First-principles data

Within r2SCAN+rVV10, Hf(NMe2)4 adsorbed on Ge(110), with one H on each top Ge atom (undissociated, 0.74 molecules/nm²) is found to have a closest nonbonded contact between adsorbate H and surface Ge of 2.96 Å and a largest Hf-N bond length change upon adsorption of 0.014 Å.